Computed values

At the SG4 level, NaBa4Ta3O12 (#229) shows a calculated smallest direct gap of 3.141 eV.
According to PBEsol, GaAlNSb (Pm) has a calculated band gap of 0.00 eV.